DFT results

- wurtzite AlN with B on 16.7% of the cation sites, stress-free, one quasi-random Al40B8N48 cell: r2SCAN+rVV10 (remark: not checked against measurements) a-axis lattice constant 3.018 angstrom, lattice parameter c 4.843 angstrom
- silicon oxycarbide (amorphous, 9 at% C, 0 at% H, model formula Si42C10O64), reaction Si-O + H2O → Si-OH + H-O of one molecule with one Si-O bond, at one 1.67 Å bond picked for a low transition state, with the attacked Si bonded to 4 O, and the leaving O to 2 Si at an angle of 133° to the bond, in the product: r2SCAN+rVV10 (remark: the glass is a bond-switching model) q_Bader(attacked Si) 3.25 e, atoms-in-molecules (AIM) net charge of the leaving oxygen -1.46 e, net atomic charge of the molecule's O from Bader analysis -1.47 e, Bader charge of the transferred hydrogen 0.67 e
- Rh(acac)(CO)2 adsorbed on Si-terminated MnP-type RhSi(011) (axes b < a < c), acac: acetylacetonate: detailed balance with unit sticking on optB88-vdW//rev-vdW-DF2 (remark: the same calculation in rev-vdW-DF2 missed its lab check on binding energies) log10 of the desorption rate constant in s⁻¹ at 200 °C -12.4, log10 of the desorption rate constant in s⁻¹ at 300 °C -7.0, log10 of the desorption rate constant in s⁻¹ at 400 °C -3.3
- Si0.5Ge0.5(100) (2×1) reconstruction with one F on each atom of the dimers, etch step (*Si)GeF3 + HF(g) → *SiH + GeF4(g) (HF breaking the last Ge-Si back bond; once the site has reacted with 2 F2), at a site where one Ge atom starts bonded to F at 1.70, F at 1.74, F at 1.75, Si at 2.38 Å, 1.22 nm² cell: transition-state theory on r2SCAN+rVV10 (remark: this method missed its lab check on barriers; one random arrangement of the alloy) base-10 logarithm of the forward rate per unoccupied site in s⁻¹, from the gas at 1 Torr, 25 °C -23.6, base-10 logarithm of the forward rate per unoccupied site in s⁻¹, from the gas at 1 Torr, 250 °C -12.3, base-10 logarithm of the forward rate per unoccupied site in s⁻¹, from the gas at 1 Torr, 600 °C -6.2, log10(k/s⁻¹) from the adsorbed state at 25 °C -19.6, log10(k/s⁻¹) from the adsorbed state at 250 °C -5.8, log10(k/s⁻¹) from the adsorbed state at 600 °C 1.5
- the gas-phase ion-pair formation e⁻ + CrOBr3 → CrBr3⁺ + O⁻ + e⁻: r2SCAN-D4//ωB97X-D3(BJ) (remark: not checked against measurements; a ground state's spin is unsure) thermochemical reaction threshold ΔE(0 K) 12.53 eV
- gas-phase reaction SiMe3(OEt) + HF → SiMe3F + EtOH: r2SCAN-D4//PBE0-D3(BJ) (remark: not checked against measurements) enthalpy of reaction at 298 K -47.9 kJ mol⁻¹
- CaZn2Al2 (space group I4/mmm, No. 139), r2SCAN structure: DFT-HSE06 G/A (ballistic) across (001) 0.575 ×10¹⁵ S/m², G/A (ballistic) across (100) 0.638 ×10¹⁵ S/m², G/A (ballistic) across (110) 0.640 ×10¹⁵ S/m², G/A (ballistic) across (101) 0.664 ×10¹⁵ S/m², G/A (ballistic) across (111) 0.648 ×10¹⁵ S/m²
- gaseous Zr(NHMe)(OMe)3: PBE0-D3(BJ) permanent dipole moment 0.31 D, E_HOMO -6.23 eV, computed energy difference between the LUMO and the HOMO 5.91 eV, zero-point vibrational energy 464.3 kJ mol⁻¹, standard entropy S° at 298 K 545 J/(mol K), harmonic vibrational frequency of the most intense IR band 1210 1/cm
- fivefold site of GaF3(01-12), reaction GaI3* → Ga vacancy + GaI3(g) at a top Ga atom (originally bonded to 5 F), 2.01 nm² cell: HSE06-D3(BJ)//r2SCAN+rVV10 (remark: not checked against measurements; a state may be metastable) energy to desorb the etch product 2.29 eV
- the gas-phase reaction CoCp(CO)(SMe2) → CoCp(CO) + Me2S: ωB97M(2)//PBE0-D3(BJ) (remark: this method missed its lab check; far from the other functionals; a ground state's spin is unsure) BDE_298 227.6 kJ mol⁻¹
- Ti_Al in γ-TiAl(110) (Al termination, depth 2.7 Å), indices of the four-atom cell: BEEF-vdW on rescaled rev-vdW-DF2 geometries (remark: the same calculation in rev-vdW-DF2 missed its lab check on pure metals) reaction energy ΔE for host + Ti(s) → Ti-substituted host + Al(s) 1.00 eV, E_seg (vs. equivalent site 5.5 Å deep, negative when this site is preferred) 0.05 eV
- InGaZnO4 (amorphous, low density, 4.75 g/cm³), O atom (bonded to 1 In and 3 Zn; 3.31 Å from the defect) at an O vacancy (charge 0; the missing O was bonded to 3 In; nearest metals In at 1.7 Å, In at 1.9 Å, In at 2.0 Å, Zn at 3.1 Å and Zn at 3.4 Å): DFT-r2SCAN (remark: such values missed their lab check; a learned potential made the glass) C_Q(¹⁷O) 2.75 MHz, quadrupolar asymmetry parameter ηQ 0.44
- YAl3N4 (space group Cm, No. 8), Ta_Al defect, an ordered alloy, on the 2a site with 4 N neighbours at a mean 1.95 Å: DFT-HSE06 shortest Ta–N bond length, q = -1 1.93 angstrom, tantalum displacement from the lattice site in the -1 charge state 0.34 angstrom
- the gas-phase dissociation Mn(OAc)2⁺ → Mn(OAc)⁺ + OAc: ωB97M-V//ωB97X-D3(BJ) (remark: not checked against measurements) fragmentation energy at 0 K 3.80 eV
- a-Al2O3 with an OH site density of 7.2 sites/nm², reaction O-H* + HfCl4 → O-HfCl3* + HCl at a full inhibitor layer of ethanol (bound by EtOH + OH* → C2H5O* + H2O; 5.4 per nm²), 1.11 nm² cell, gas at 10 Pa: transition-state theory on optB88-vdW//r2SCAN+rVV10 (remark: not checked against measurements; one patch of a glass that a learned potential made; the slab has a lower form; with estimated vibrations) log10 of the forward rate constant from the adsorbed state (s⁻¹) at 250 °C 3.5
- free pair of neutral barium and lead atoms, lowest electronic state found, relative to the separate atoms: scalar-relativistic PBE0 (remark: not checked against measurements) two-body interaction energy at 0.9 Å separation 611.3 eV, two-body interaction energy at 1 Å separation 390.2 eV, two-body interaction energy at 1.1 Å separation 253.9 eV
- Sn(OAc)(g) + e⁻ → Sn(g) + OAc⁻(g): ωB97M-V//ωB97X-D3(BJ) (remark: not checked against measurements; an atom's spin-orbit lowering may be too small) thermochemical reaction threshold ΔE(0 K) 0.87 eV
- silicon (100) surface in the 2×1 reconstruction with one hydrogen atom bonded to each dimer atom, Cl atom (bonded to In; one of 3 alike) of intact adsorbed InCl3, coverage 0.85 per nm²: r2SCAN ΔSCF on r2SCAN+rVV10 geometries (remark: its lab check passed, but had no case like this; at best metastable, as a reacted form is lower) Cl 2p3/2 XPS binding energy referred to the vacuum level of the surface before adsorption and calibrated to a single measured peak 203.56 eV
- single H substituting for one O in amorphous In–Ga oxide of composition In:Ga = 2:1, mean over 5 sites with 4 In around the site, Fermi level at the conduction band minimum, against ½O2 and ½H2: DFT-HSE06 (remark: a learned potential made the glass; not checked against measurements) formation energy in charge state +1 2.73 eV
- gaseous Re(O)Me, name: methyloxorhenium: ωB97M-V//ωB97X-D3(BJ) 2S+1 (ground state) 3
- an isolated pair of neutral Ni and Rh atoms, lowest electronic state found, relative to the separate atoms: scalar-relativistic CCSD(T) (remark: not checked against measurements) two-body interaction energy at 0.7 Å separation 558.4 eV, two-body interaction energy at 0.8 Å separation 319.5 eV, two-body interaction energy at 0.9 Å separation 190.7 eV, two-body interaction energy at 1 Å separation 116.2 eV, two-body interaction energy at 1.1 Å separation 70.95 eV, two-body interaction energy at 1.2 Å separation 42.96 eV
- product complex for MoCl5 + Si(NH2)4 → Mo(NH2)Cl4 + SiCl(NH2)3 in the gas phase, doublet; second reactant: a molecular model of an amino group; surface modeled: silicon nitride: ωB97X-D3(BJ) S − ΣS(free reactants) at 298 K, 1 bar -178.8 J/(mol K), length of the additional Mo-N bond between the two reactants 2.29 angstrom, Mo-N Mayer bond order (extra bond between the reactants) 0.47, overall charge on the first reactant's atoms by Hirshfeld (stockholder) partitioning -0.28 e, summed atomic spin populations Σρ_spin of the reactant 1 fragment 1.03
- MoC (space group P-6m2, No. 187), Al_Mo defect, rich limits set by the pure elements or spontaneous vacancies, ignoring other compounds: PBEsol on r2SCAN geometries (remark: not checked against measurements) Al impurity formation energy in the Mo-rich limit, referenced to bulk Al 2.90 eV, Al impurity formation energy in the C-rich limit, referenced to bulk Al 2.45 eV
- 7 at.% F-doped silica glass (SiOF) modeled as Si36F8O68, reaction Si-F + HCl → Si-Cl + HF of one molecule with one Si-F bond, mean over 3 typical bonds: r2SCAN on r2SCAN+rVV10 geometries (remark: barely checked against measurements; the glass is a bond-switching model; probably about 0.2 eV too low, to judge by coupled cluster on molecules) reaction barrier measured from the free molecule and the empty glass 1.83 eV, barrier height from the molecule's lowest-energy configuration adjacent to the bond 1.96 eV
- rupture of the silicon–carbon bond of the low-k organosilicate model compound Si(CH3)2(OH)-CH3 by the OH⁻ anion in an aqueous medium, 3 further explicit waters, etchant at 1 mol/L, direct path with no adduct: DLPNO-CCSD(T)/CBS//B3LYP-D4 plus ωB97M-V/SMD solvation (remark: this method missed its lab check; the change with temperature is unreliable; B3LYP-D4 and ωB97M-V disagree, so the saddle may be misplaced) log10(k_Eyring/s⁻¹) per bond at 80 °C with 1 mol/L etchant -10.0
- gas-phase reaction InH2(NHtBu) → InH + tBuNH2: transition-state theory on PBE0-D3(BJ) (remark: not checked against measurements) log10 of the high-pressure-limit rate constant in s⁻¹ at 200 °C -7.5, log10 of the high-pressure-limit rate constant in s⁻¹ at 300 °C -3.9, log10 of the high-pressure-limit rate constant in s⁻¹ at 400 °C -1.3
- an O vacancy in amorphous In-Ga-Zn oxide (In:Ga:Zn = 1:3:2), 168-atom sample no. 7: DD-PBE0 (remark: a learned potential made the glass; not checked against measurements) long-range migration barrier from the lowest-energy site, charge state +2 1.43 eV
- rhombohedral InGaZnO4 (R3m) with Sb substituting for 11.1% of the Zn (1.4×10²¹ dopants per cm³), crystal with Ga and Zn in separate layers, periodic array of neutral dopants, at the undoped r2SCAN lattice, no spin-orbit coupling: HSE06 on r2SCAN geometries (remark: not checked against measurements) impurity scattering potential for electrons (rms matrix element times cell volume) at q = 0.73 Å⁻¹ and 1.51 eV from the conduction band edge 160 eV Å³
- HfZrO4 (space group Pc, No. 7), N_i defect, polar orthorhombic phase, Hf and Zr in alternate (001) planes, charge +2, spin 1/2, about C1 symmetry, nucleus: O with 1 N at 1.31 Å, 2 Hf at 2.17 to 2.29 Å and 1 Zr at 2.74 Å, 1.31 Å from the atom with the most spin: DFT-HSE06 PAW-sphere p spin population of the atom 0.150 electrons
- acid attack by aqueous H3O⁺ on the silicon nitride model cluster Si(OH)3-NH2 with hydrolysis of its Si–N bond, 4 further explicit waters, etchant at 1 mol/L, associative path: r2SCAN-D4/SMD//B3LYP-D4 (remark: this method missed its lab check; ωB97M-V's Si-N barriers are far below those from measured etch rates) Δ‡G at 25 °C (greatest increase from the reactants or any preceding local minimum) 23.9 kJ mol⁻¹, log10(k_Eyring/s⁻¹) per bond at 25 °C with 1 mol/L etchant 8.6
- beta-Si3N4 (space group P6_3/m, No. 176), Sn_Si defect, charge -2, Sn relaxed off the site, like an interstitial beside a vacancy, no free-carrier scattering, 1e20 defects/cm³: PBEsol (partly with r2SCAN force constants) + T-matrix and Boltzmann transport (remark: the same calculation in r2SCAN missed its lab check on dopants that give free carriers; the defect's scattering is probably a little low; this method makes the pure crystal's conductivity far too high) mean phonon-defect scattering rate at 2 THz (force-constant perturbation only) 1.6 ns⁻¹, mean phonon-defect scattering rate at 3 THz (force-constant perturbation only) 19 ns⁻¹, mean phonon-defect scattering rate at 4 THz (force-constant perturbation only) 22 ns⁻¹, mean phonon-defect scattering rate at 6 THz (force-constant perturbation only) 160 ns⁻¹, mean phonon-defect scattering rate at 8 THz (force-constant perturbation only) 190 ns⁻¹, mean phonon-defect scattering rate at 12 THz (force-constant perturbation only) 160 ns⁻¹
- CuAu-ordered GaAlAs2, Cd_Ga defect, an ordered alloy: r2SCAN with HSE06 band edges (remark: this method missed its lab check) maximum stable charge state 0.00 e, lowest stable charge state -1 e